Relaxed structures from a DFT study of these cases:
- La on Si's site with added H near the interface of nitrided SiO2 on the polar faces of 4H-SiC
- La on Si's site near the interface of nitrided SiO2 on the polar faces of 4H-SiC

They can include metastable forms and reference structures, such as a clean host or a free molecule. Learned potentials proposed many of the starting structures, and made any amorphous part.

A periodic cell (C83H4LaN13O62Si121, charge -2), relaxed in r2SCAN:
284
Lattice="11.0972 0 0 -0.4268 11.089 0 -0.4669 -0.38 26.8402" pbc="T T T"
C 7.986 0.706 0.531
C 2.021 2.061 0.71
C 6.338 6.523 0.748
C 3.284 7.29 0.687
C 0.208 7.953 0.675
C 10.127 2.943 0.785
C 1.214 5.061 0.848
N 5.403 9.568 0.85
N 5.001 1.38 0.903
N 7.09 3.613 0.949
N 8.373 8.789 0.87
N 2.447 10.252 0.927
N 10.541 10.974 0.881
N 4.19 4.287 0.956
N 9.247 5.83 0.984
Si 7.101 10.008 1.248
Si 9.728 1.138 1.304
Si 6.676 1.907 1.339
Si 5.024 7.857 1.281
Si 1.992 8.554 1.327
Si 10.044 9.292 1.289
Si 1.573 0.325 1.358
Si 3.756 2.591 1.358
Si 0.761 3.337 1.421
Si 8.771 4.142 1.42
Si 5.838 4.782 1.427
Si 2.942 5.517 1.421
Si 8.046 7.081 1.398
Si 4.137 10.761 1.355
Si -0.16 6.254 1.454
C 1.575 0.38 3.234
C 9.68 1.138 3.197
C 6.707 1.86 3.219
C 3.711 2.594 3.243
C 4.99 7.776 3.188
C 1.99 8.499 3.216
C 10.123 9.241 3.193
C 7.126 10.032 3.167
C 4.141 10.736 3.234
C 0.741 3.338 3.278
C 8.825 4.094 3.277
C 5.852 4.835 3.284
C 2.881 5.567 3.279
C -0.122 6.29 3.294
C 7.975 7.061 3.263
Si 8.833 10.489 3.837
Si 6.277 0.145 3.87
Si 3.284 0.871 3.885
Si 0.299 1.606 3.879
Si 8.401 2.36 3.877
Si 5.427 3.095 3.887
Si 2.451 3.833 3.905
Si 10.539 4.567 3.91
Si 7.551 5.333 3.916
Si 4.579 6.066 3.905
Si 1.587 6.787 3.9
Si 9.686 7.538 3.893
Si 6.696 8.302 3.858
Si 3.708 9.01 3.861
Si 0.72 9.742 3.869
C 8.832 10.482 5.731
C 6.28 0.144 5.761
C 3.289 0.874 5.766
C 0.298 1.608 5.758
C 8.403 2.361 5.756
C 5.437 3.101 5.76
C 2.445 3.837 5.775
C 10.536 4.577 5.774
C 7.55 5.33 5.787
C 4.574 6.068 5.786
C 1.581 6.787 5.778
C 9.681 7.531 5.763
C 6.69 8.288 5.76
C 3.709 9.007 5.758
C 0.725 9.738 5.754
Si 1.582 0.372 6.409
Si 9.68 1.121 6.372
Si 6.704 1.867 6.413
Si 3.735 2.603 6.387
Si 0.723 3.345 6.386
Si 8.825 4.09 6.403
Si 5.847 4.827 6.423
Si 2.868 5.562 6.418
Si -0.136 6.304 6.406
Si 7.975 7.054 6.414
Si 4.989 7.79 6.423
Si 2.002 8.509 6.41
Si 10.112 9.248 6.387
Si 7.129 10.004 6.409
Si 4.147 10.736 6.404
C 9.67 1.121 8.224
C 3.752 2.608 8.232
C 0.713 3.358 8.236
C 10.109 9.236 8.248
C 1.587 0.37 8.287
C 6.699 1.871 8.297
C 8.818 4.096 8.269
C 5.841 4.828 8.303
C 2.868 5.559 8.291
C -0.143 6.312 8.275
C 7.973 7.05 8.296
C 4.987 7.787 8.31
C 2 8.498 8.283
C 7.131 10 8.299
C 4.156 10.736 8.278
Si 2.04 2.139 8.841
Si 10.934 -0.124 8.877
Si 7.981 0.641 8.939
Si 4.985 1.373 8.937
Si 10.093 2.84 8.85
Si 7.124 3.598 8.946
Si 4.134 4.317 8.949
Si 1.149 5.096 8.897
Si 9.257 5.812 8.936
Si 6.269 6.555 8.948
Si 0.29 8.03 8.934
Si 8.414 8.771 8.948
Si 2.464 10.207 8.944
Si 3.28 7.28 8.965
Si 5.421 9.507 8.961
C 2.12 2.401 10.588
C 10.263 10.885 10.649
C 10.091 2.832 10.698
C 2.636 10.032 10.743
C 7.933 0.662 10.841
C 4.966 1.376 10.84
C 7.128 3.613 10.838
C 4.171 4.351 10.849
C 1.13 5.161 10.766
C 9.257 5.808 10.83
C 6.273 6.559 10.832
C 0.283 8.038 10.843
C 8.389 8.732 10.848
C 3.289 7.229 10.872
C 5.462 9.487 10.865
Si 0.732 3.393 11.16
Si 9.678 1.113 11.366
Si 10.078 9.259 11.449
Si 6.671 1.895 11.476
Si 3.709 2.654 11.468
Si 8.869 4.062 11.453
Si 5.848 4.86 11.473
Si 2.842 5.53 11.491
Si -0.145 6.313 11.487
Si 7.967 7.029 11.475
Si 4.988 7.759 11.501
Si 2.013 8.475 11.48
Si 7.139 10.005 11.472
Si 4.17 10.708 11.475
La 1.546 0.46 11.779
C 0.752 3.247 12.903
C 9.915 1.053 13.267
C 6.618 1.903 13.333
C 8.94 4.09 13.321
C 5.805 4.899 13.336
C 7.971 7.053 13.345
H 9.158 1.816 13.419
C 3.639 2.606 13.446
C 2.791 5.525 13.428
C -0.144 6.264 13.435
C 4.956 7.759 13.424
C 1.951 8.53 13.411
C 10.147 9.308 13.412
C 7.115 10.038 13.365
C 4.096 10.742 13.422
Si 2.192 3.762 13.914
Si -0.387 4.384 13.858
Si 8.839 10.538 13.942
Si 6.256 0.2 13.968
Si 5.415 3.198 14.026
Si 7.577 5.255 13.994
Si 4.513 6.003 14.033
Si 9.66 7.576 13.975
Si 6.695 8.282 13.984
Si 3.672 9 13.966
Si 0.379 1.852 14.138
Si 1.534 6.739 14.083
C 1.563 0.457 14.242
Si 3.32 0.908 14.269
Si 7.836 2.962 14.343
Si 0.715 9.767 14.285
C 0.688 3.443 15.234
H 6.691 8.3 15.469
O 8.526 2.191 15.64
O 7.888 5.562 15.603
O 3.493 8.869 15.601
O 8.638 10.729 15.591
N 6.399 0.464 15.731
O 4.526 5.719 15.699
N 9.528 7.773 15.713
O 3.787 0.958 15.846
N 5.324 3.153 15.811
N 1.611 6.709 15.893
N 0.77 9.301 15.985
Si 8.029 0.747 16.2
H 0.668 3.487 16.322
Si 5.195 1.526 16.388
Si 2.167 8.318 16.352
Si 8.964 6.351 16.474
Si 4.972 4.548 16.749
O 10.291 5.416 16.772
Si -0.605 8.702 16.795
Si 0.582 6.18 17.2
O 6.087 5.216 17.746
O 8.024 0.819 17.796
O 8.225 6.818 17.818
O 0.013 7.591 17.827
O 3.896 3.974 17.884
O 2.668 8.237 17.878
O 9.756 9.63 17.909
O 5.097 1.625 18.02
Si 6.864 6.373 18.543
O 1.148 5.574 18.634
O 5.941 7.696 18.724
Si 4.044 2.624 18.775
O 0.294 0.635 18.853
O 2.6 1.909 18.936
Si 7.659 0.387 19.289
O 2.05 10.336 19.291
Si 10.02 10.457 19.257
Si 2.491 8.782 19.367
O 6.053 10.353 19.361
Si 1.769 0.684 19.529
Si 5.542 8.856 19.772
O 9.03 -0.225 19.864
O 7.413 5.81 19.959
Si 0.679 6.338 20.021
O 7.418 1.742 20.143
O 10.136 6.211 20.143
O 1.458 7.784 20.137
O 3.955 8.808 20.056
O 4.587 2.878 20.274
O -0.359 9.786 20.591
Si 8.791 5.527 20.757
O 8.923 3.899 20.882
O 1.507 0.81 21.146
O 6.249 8.45 21.166
Si 7.921 2.708 21.349
O 1.179 5.605 21.395
Si 5.125 2.629 21.764
Si 0.246 10.667 21.828
O 6.556 3.376 21.934
O 5.425 1.074 22.145
O 8.562 6.149 22.226
O 7.625 10.414 22.196
O 8.661 1.835 22.502
Si 6.619 9.205 22.525
O 10.564 0.083 22.761
O 4 3.116 22.802
O 1.274 9.893 22.815
Si 9.004 0.335 23.008
Si 1.283 5.773 22.99
O 5.314 9.815 23.251
O 2.329 6.925 23.432
Si 5.285 0.243 23.528
Si 7.72 6.604 23.501
O 7.325 8.158 23.489
O 1.831 4.377 23.571
O 6.387 5.697 23.66
O -0.11 6.125 23.721
O 3.728 0.227 23.884
Si 3.182 3.667 24.066
Si 2.045 10.358 24.168
O 8.661 0.025 24.579
O 4.58 7.319 24.657
O 6.162 0.872 24.756
O 4.193 4.689 24.805
Si 5.291 5.87 24.825
O 8.628 6.517 24.814
Si 2.984 7.52 24.778
O 2.58 9.057 24.936
O 1.506 0.132 25.122
O 2.645 2.531 25.081
Si 10.125 6.048 25.09
O -0.055 2.154 25.195
O 8.271 2.377 25.333
O 9.992 4.464 25.444
Si 7.616 0.869 25.509
Si 1.417 1.65 25.687
Si 9.736 2.91 25.815
O 2.531 6.697 26.105
O -0.286 7.152 26.099
O 6.132 5.894 26.193
H 0.798 4.684 26.599

A periodic cell (C83H4LaN13O62Si121, charge -2), relaxed in r2SCAN:
284
Lattice="11.0972 0 0 -0.4268 11.089 0 -0.4669 -0.38 26.8402" pbc="T T T"
C 7.971 0.705 0.53
C 2 2.064 0.714
C 3.269 7.293 0.695
C 0.193 7.957 0.68
C 10.108 2.951 0.791
C 6.323 6.531 0.755
N 4.984 1.388 0.9
N 7.069 3.615 0.948
C 1.199 5.063 0.853
N 8.352 8.795 0.874
N 5.381 9.571 0.852
N 2.432 10.252 0.928
N 10.527 10.978 0.887
N 4.172 4.291 0.967
N 9.237 5.832 0.986
Si 7.079 10.02 1.246
Si 9.707 1.145 1.302
Si 6.661 1.905 1.336
Si 5.005 7.864 1.279
Si 1.974 8.556 1.328
Si 10.028 9.294 1.291
Si 1.562 0.326 1.365
Si 3.737 2.588 1.361
Si 0.742 3.341 1.419
Si 8.749 4.145 1.423
Si 5.826 4.788 1.431
Si 2.924 5.525 1.427
Si 8.033 7.084 1.401
Si 4.119 10.771 1.362
Si -0.173 6.257 1.458
C 1.557 0.387 3.242
C 9.659 1.141 3.199
C 6.686 1.866 3.224
C 4.972 7.78 3.193
C 1.973 8.505 3.224
C 10.106 9.241 3.197
C 7.107 10.039 3.169
C 4.123 10.741 3.244
C 3.692 2.597 3.251
C 0.727 3.342 3.282
C 8.809 4.099 3.284
C 5.836 4.839 3.292
C 2.861 5.573 3.287
C -0.14 6.294 3.304
C 7.953 7.065 3.268
Si 8.818 10.489 3.828
Si 6.257 0.149 3.859
Si 3.265 0.875 3.874
Si 0.279 1.607 3.872
Si 8.383 2.366 3.861
Si 5.405 3.104 3.884
Si 2.439 3.838 3.905
Si 10.523 4.57 3.905
Si 7.534 5.338 3.903
Si 4.563 6.067 3.901
Si 1.571 6.792 3.892
Si 9.664 7.541 3.883
Si 6.682 8.308 3.854
Si 3.692 9.017 3.859
Si 0.7 9.75 3.86
C 8.814 10.488 5.734
C 6.262 0.149 5.766
C 3.272 0.879 5.775
C 0.28 1.618 5.761
C 8.385 2.369 5.753
C 5.419 3.105 5.768
C 2.431 3.842 5.787
C 10.526 4.58 5.781
C 7.536 5.332 5.791
C 4.561 6.074 5.794
C 1.569 6.794 5.786
C 9.666 7.529 5.765
C 6.675 8.292 5.766
C 3.694 9.012 5.768
C 0.708 9.742 5.759
Si 9.658 1.132 6.348
Si 1.561 0.38 6.393
Si 6.687 1.871 6.397
Si 3.72 2.608 6.388
Si 0.711 3.35 6.384
Si 8.813 4.094 6.391
Si 5.833 4.832 6.414
Si 2.856 5.568 6.416
Si -0.146 6.308 6.397
Si 7.958 7.056 6.404
Si 4.975 7.796 6.42
Si 1.987 8.517 6.407
Si 10.091 9.248 6.364
Si 7.109 10.008 6.397
Si 4.128 10.74 6.4
C 9.631 1.141 8.219
C 10.078 9.233 8.24
C 1.54 0.38 8.29
C 6.682 1.876 8.3
C 3.736 2.612 8.252
C 0.702 3.363 8.252
C 8.808 4.099 8.273
C 5.83 4.831 8.309
C 2.857 5.568 8.307
C -0.154 6.317 8.282
C 7.955 7.049 8.303
C 4.971 7.791 8.324
C 1.982 8.511 8.299
C 7.106 10.005 8.306
C 4.128 10.741 8.293
Si 10.868 -0.116 8.774
Si 7.955 0.646 8.926
Si 4.975 1.375 8.932
Si 2.022 2.14 8.853
Si 10.086 2.854 8.85
Si 7.114 3.602 8.933
Si 1.14 5.103 8.9
Si 9.248 5.817 8.925
Si 6.252 6.556 8.947
Si 0.274 8.035 8.931
Si 8.386 8.768 8.931
Si 4.128 4.327 8.951
Si 3.264 7.291 8.97
Si 5.398 9.513 8.964
Si 2.429 10.226 8.953
H 0.302 10.716 10.446
C 2.129 2.417 10.611
C 10.329 10.866 10.648
C 10.105 2.854 10.714
C 7.985 0.651 10.836
C 7.136 3.605 10.835
C 1.135 5.173 10.783
C 9.261 5.812 10.833
C 6.268 6.561 10.848
C 8.378 8.744 10.843
C 2.56 10.089 10.775
C 4.986 1.377 10.851
C 4.187 4.373 10.877
C 3.278 7.256 10.889
C 0.269 8.049 10.854
C 5.44 9.503 10.884
Si 0.742 3.414 11.182
Si 9.701 1.165 11.427
Si 8.86 4.076 11.436
Si 6.695 1.883 11.451
Si 3.74 2.669 11.458
Si 5.883 4.848 11.488
Si 2.846 5.553 11.499
Si -0.14 6.324 11.485
Si 7.968 7.035 11.451
Si 4.979 7.766 11.507
Si 1.994 8.505 11.495
Si 10.052 9.223 11.483
Si 7.138 10.009 11.478
Si 4.134 10.722 11.489
La 1.641 0.607 11.994
C 0.752 3.245 12.938
C 9.783 1.166 13.346
C 6.693 1.887 13.335
C 7.996 7.069 13.328
C 8.909 4.06 13.361
C 5.897 4.836 13.403
C 2.819 5.527 13.437
C -0.136 6.269 13.44
C 4.963 7.736 13.439
C 1.945 8.543 13.435
C 10.147 9.335 13.435
C 7.112 10.024 13.371
C 3.657 2.591 13.467
C 4.081 10.743 13.464
Si 8.44 2.358 13.917
Si 2.215 3.775 13.934
Si -0.37 4.404 13.893
Si 7.653 5.331 13.924
Si 8.825 10.559 13.943
Si 6.255 0.167 13.993
Si 5.431 3.132 14.015
Si 9.68 7.589 13.985
Si 6.692 8.279 13.994
Si 3.675 8.987 13.992
Si 4.551 5.974 14.059
Si 1.549 6.739 14.099
Si 0.338 1.899 14.245
Si 0.706 9.771 14.34
C 1.537 0.493 14.394
Si 3.332 0.913 14.365
C 0.729 3.498 15.272
H 6.713 8.266 15.477
O 8.484 2.193 15.569
O 7.912 5.426 15.557
O 3.474 8.861 15.625
O 8.65 10.727 15.604
N 6.417 0.429 15.745
O 4.552 5.695 15.713
N 9.51 7.723 15.715
N 5.499 3.151 15.786
O 3.828 1.026 15.917
N 1.606 6.685 15.905
N 0.743 9.265 16.016
Si 8.042 0.754 16.207
Si 5.28 1.539 16.413
H 0.722 3.556 16.358
Si 8.956 6.272 16.45
Si 2.153 8.292 16.378
Si 5.024 4.517 16.74
O 10.295 5.373 16.771
Si 10.459 8.658 16.819
Si 0.579 6.148 17.218
O 8.036 0.883 17.794
O 3.91 3.914 17.811
O 6.091 5.188 17.772
O 8.208 6.757 17.773
O -0.008 7.551 17.838
O 2.66 8.194 17.895
O 9.719 9.588 17.925
O 5.178 1.643 18.039
Si 6.863 6.363 18.552
O 1.144 5.549 18.651
O 5.958 7.699 18.698
O 0.317 0.592 18.801
Si 4.065 2.603 18.767
O 2.635 1.858 18.891
Si 7.661 0.413 19.284
O 2.064 10.305 19.29
O 6.073 10.356 19.32
Si 10.02 10.447 19.252
Si 2.503 8.754 19.384
Si 1.782 0.655 19.504
O 9.041 -0.186 19.845
Si 5.565 8.861 19.754
O 7.418 5.831 19.968
Si 0.677 6.318 20.045
O 3.978 8.793 20.043
O 7.401 1.754 20.145
O 10.132 6.206 20.15
O 1.464 7.762 20.148
O 4.563 2.9 20.267
O -0.364 9.787 20.587
Si 8.788 5.53 20.779
O 8.906 3.902 20.885
O 1.501 0.812 21.11
O 6.286 8.462 21.137
Si 7.898 2.718 21.36
O 1.168 5.586 21.413
Si 5.098 2.646 21.767
Si 0.241 10.682 21.823
O 6.53 3.396 21.924
O 5.406 1.091 22.134
O 8.553 6.152 22.239
O 7.641 10.416 22.184
O 8.631 1.843 22.508
Si 6.626 9.214 22.512
O 10.559 0.121 22.738
O 3.966 3.132 22.791
O 1.268 9.91 22.806
Si 8.998 0.347 23.015
Si 1.262 5.772 23.014
O 5.305 9.824 23.201
O 2.305 6.931 23.435
Si 5.278 0.248 23.516
Si 7.706 6.608 23.517
O 7.311 8.162 23.482
O 1.809 4.38 23.597
O 6.375 5.699 23.664
O -0.136 6.13 23.724
O 3.722 0.23 23.872
Si 3.164 3.667 24.079
Si 2.036 10.367 24.17
O 8.656 0.023 24.577
O 4.563 7.317 24.638
O 6.164 0.863 24.737
O 4.185 4.685 24.804
Si 5.276 5.872 24.831
O 8.612 6.528 24.826
Si 2.97 7.523 24.782
O 2.572 9.063 24.925
O 1.493 0.137 25.116
O 2.631 2.522 25.08
Si 10.108 6.05 25.105
O -0.075 2.151 25.188
O 8.26 2.374 25.33
O 9.974 4.463 25.437
Si 7.609 0.866 25.518
Si 1.395 1.653 25.697
Si 9.723 2.91 25.825
O 2.52 6.7 26.107
O -0.298 7.156 26.1
O 6.114 5.905 26.196
H 0.785 4.687 26.604

A periodic cell (C83H4LaN13O62Si121, charge -1, net moment 1 μB), relaxed in r2SCAN:
284
Lattice="11.0972 0 0 -0.4268 11.089 0 -0.4669 -0.38 26.8402" pbc="T T T"
C 7.971 0.701 0.528
C 2.002 2.058 0.714
C 3.268 7.287 0.69
C 0.192 7.95 0.678
C 10.108 2.944 0.788
C 6.324 6.522 0.752
N 4.983 1.381 0.902
C 1.199 5.056 0.853
N 8.352 8.788 0.874
N 5.382 9.565 0.851
N 2.43 10.248 0.931
N 10.525 10.971 0.886
N 7.07 3.61 0.952
N 4.172 4.285 0.966
N 9.234 5.827 0.988
Si 7.08 10.012 1.242
Si 9.71 1.139 1.298
Si 6.66 1.9 1.333
Si 5.006 7.855 1.274
Si 1.975 8.549 1.324
Si 10.026 9.288 1.285
Si 1.558 0.323 1.359
Si 3.737 2.585 1.356
Si 0.742 3.333 1.418
Si 8.752 4.139 1.418
Si 5.823 4.781 1.427
Si 2.925 5.518 1.422
Si 8.031 7.079 1.397
Si 4.12 10.762 1.355
Si -0.174 6.25 1.455
C 1.557 0.379 3.24
C 9.66 1.136 3.199
C 6.685 1.86 3.223
C 3.692 2.591 3.249
C 4.973 7.775 3.191
C 1.974 8.497 3.22
C 10.106 9.236 3.196
C 7.108 10.031 3.169
C 4.123 10.735 3.24
C 0.725 3.336 3.283
C 8.809 4.093 3.283
C 5.835 4.833 3.291
C 2.862 5.565 3.286
C -0.14 6.288 3.302
C 7.955 7.059 3.267
Si 6.681 8.302 3.85
Si 8.817 10.486 3.825
Si 6.258 0.144 3.857
Si 3.266 0.869 3.876
Si 0.28 1.603 3.869
Si 8.381 2.361 3.861
Si 5.406 3.096 3.883
Si 2.436 3.832 3.903
Si 10.523 4.565 3.904
Si 7.535 5.332 3.905
Si 4.562 6.064 3.898
Si 1.571 6.785 3.891
Si 9.667 7.535 3.882
Si 3.692 9.01 3.854
Si 0.703 9.741 3.857
C 8.816 10.484 5.731
C 6.264 0.146 5.764
C 3.273 0.875 5.774
C 0.281 1.611 5.761
C 8.383 2.367 5.752
C 5.416 3.102 5.77
C 2.429 3.837 5.786
C 10.525 4.575 5.782
C 7.535 5.331 5.792
C 4.56 6.069 5.792
C 1.57 6.787 5.784
C 9.667 7.526 5.766
C 6.676 8.289 5.764
C 3.696 9.008 5.763
C 0.71 9.735 5.755
Si 9.656 1.13 6.344
Si 1.563 0.371 6.388
Si 6.685 1.869 6.397
Si 3.716 2.603 6.388
Si 0.71 3.343 6.384
Si 8.811 4.092 6.39
Si 5.831 4.829 6.413
Si 2.856 5.562 6.413
Si -0.145 6.303 6.396
Si 7.959 7.054 6.404
Si 4.976 7.791 6.415
Si 1.991 8.509 6.4
Si 10.094 9.244 6.359
Si 7.111 10.005 6.393
Si 4.131 10.735 6.395
C 9.63 1.135 8.213
C 10.084 9.224 8.241
C 1.544 0.359 8.285
C 6.677 1.875 8.299
C 3.727 2.605 8.256
C 0.701 3.351 8.256
C 8.804 4.098 8.271
C 5.827 4.828 8.31
C 2.857 5.558 8.303
C -0.151 6.311 8.283
C 7.958 7.05 8.306
C 4.974 7.785 8.319
C 1.989 8.499 8.29
C 7.111 10.002 8.301
C 4.135 10.735 8.287
Si 10.077 2.85 8.847
Si 10.442 10.956 8.764
Si 7.949 0.645 8.922
Si 4.968 1.369 8.929
Si 2.017 2.119 8.854
Si 7.11 3.601 8.931
Si 4.125 4.319 8.948
Si 1.14 5.092 8.899
Si 9.249 5.815 8.923
Si 6.255 6.553 8.945
Si 0.285 8.028 8.924
Si 8.393 8.773 8.928
Si 2.44 10.209 8.944
Si 3.27 7.278 8.964
Si 5.404 9.505 8.955
H 0.491 0.525 10.405
C 10.722 -0.095 10.644
C 2.082 2.317 10.633
C 10.077 2.86 10.712
C 7.925 0.662 10.836
C 7.125 3.608 10.834
C 1.134 5.144 10.781
C 9.263 5.823 10.832
C 6.284 6.562 10.848
C 0.296 8.047 10.848
C 8.435 8.794 10.843
C 2.632 10.03 10.754
C 4.961 1.366 10.85
C 4.171 4.346 10.877
C 3.293 7.223 10.884
C 5.469 9.479 10.877
Si 0.729 3.373 11.183
Si 9.614 1.194 11.426
Si 8.852 4.087 11.432
Si 7.991 7.064 11.447
Si 6.659 1.892 11.454
Si 3.702 2.642 11.461
Si 5.872 4.846 11.485
Si 2.84 5.529 11.501
Si -0.132 6.316 11.484
Si 4.989 7.753 11.506
Si 2.026 8.466 11.488
Si 10.136 9.279 11.47
Si 7.143 10.015 11.477
Si 4.183 10.695 11.476
La 1.722 0.418 12.017
C 0.744 3.246 12.934
C 9.751 1.18 13.345
C 6.679 1.9 13.336
C 8.002 7.082 13.321
C 8.899 4.069 13.358
C 5.893 4.843 13.4
C 2.816 5.522 13.44
C -0.135 6.274 13.436
C 4.964 7.739 13.439
C 1.948 8.543 13.432
C 10.16 9.359 13.431
C 7.111 10.031 13.374
C 3.647 2.587 13.473
C 4.073 10.745 13.459
Si 8.421 2.374 13.929
Si 2.2 3.771 13.938
Si -0.378 4.408 13.892
Si 7.651 5.343 13.926
Si 6.253 0.182 13.993
Si 5.424 3.14 14.021
Si 9.686 7.601 13.981
Si 6.696 8.282 13.993
Si 3.673 8.984 13.996
Si 8.822 10.571 13.958
Si 4.546 5.977 14.064
Si 1.549 6.736 14.105
Si 0.334 1.892 14.21
C 1.533 0.49 14.401
Si 3.324 0.924 14.39
Si 0.71 9.768 14.371
C 0.702 3.483 15.265
H 6.716 8.273 15.476
O 8.471 2.207 15.576
O 7.908 5.444 15.552
O 3.477 8.858 15.626
O 8.652 10.743 15.61
N 6.416 0.437 15.742
O 4.548 5.696 15.712
N 9.515 7.737 15.708
N 5.492 3.158 15.787
O 3.831 1.024 15.93
N 1.609 6.683 15.907
N 0.753 9.261 16.032
Si 8.04 0.765 16.218
Si 5.282 1.547 16.424
H 0.69 3.534 16.352
Si 8.957 6.285 16.448
Si 2.164 8.283 16.392
Si 5.022 4.524 16.75
O 10.294 5.379 16.756
Si -0.635 8.66 16.83
Si 0.578 6.145 17.223
O 8.028 0.889 17.8
O 3.911 3.918 17.818
O 6.098 5.197 17.766
O 8.21 6.77 17.769
O -0.01 7.548 17.84
O 2.671 8.182 17.903
O 9.72 9.594 17.925
O 5.187 1.655 18.046
O 1.144 5.543 18.649
Si 6.868 6.37 18.555
O 5.961 7.704 18.699
O 0.326 0.591 18.802
Si 4.069 2.609 18.779
O 2.645 1.853 18.896
Si 7.661 0.416 19.296
O 2.068 10.298 19.286
O 6.074 10.359 19.328
Si 10.025 10.45 19.256
Si 2.509 8.749 19.393
Si 1.79 0.65 19.508
O 9.046 -0.181 19.846
Si 5.569 8.861 19.761
O 7.426 5.831 19.964
Si 0.681 6.311 20.05
O 1.468 7.755 20.149
O 3.983 8.791 20.053
O 7.403 1.757 20.154
O 10.138 6.203 20.15
O 4.571 2.91 20.274
O -0.361 9.783 20.587
Si 8.793 5.53 20.781
O 8.911 3.903 20.891
O 1.51 0.803 21.113
O 6.294 8.459 21.14
Si 7.905 2.72 21.369
O 1.175 5.576 21.414
Si 5.105 2.648 21.774
Si 0.245 10.675 21.824
O 6.536 3.394 21.937
O 5.405 1.09 22.135
O 8.556 6.158 22.238
O 7.639 10.421 22.184
O 8.642 1.845 22.515
Si 6.631 9.214 22.513
O 10.565 0.114 22.741
O 3.97 3.13 22.797
O 1.27 9.901 22.808
Si 9.004 0.345 23.014
Si 1.269 5.766 23.014
O 5.306 9.82 23.201
O 2.315 6.923 23.435
Si 5.277 0.243 23.514
Si 7.708 6.613 23.515
O 7.318 8.168 23.488
O 1.809 4.374 23.606
O 6.376 5.705 23.661
O -0.13 6.128 23.723
O 3.722 0.223 23.877
Si 3.168 3.665 24.083
Si 2.037 10.359 24.17
O 8.661 0.021 24.578
O 6.162 0.858 24.739
O 4.567 7.318 24.658
O 4.188 4.684 24.81
Si 5.28 5.87 24.831
O 8.614 6.524 24.826
Si 2.971 7.518 24.783
O 2.567 9.056 24.933
O 1.494 0.131 25.119
O 2.639 2.52 25.088
Si 10.109 6.047 25.098
O -0.07 2.151 25.192
O 8.258 2.372 25.332
O 9.975 4.462 25.442
Si 7.609 0.863 25.51
Si 1.401 1.648 25.691
Si 9.723 2.909 25.818
O 2.514 6.693 26.107
O -0.296 7.148 26.103
O 6.121 5.893 26.197
H 0.783 4.68 26.604
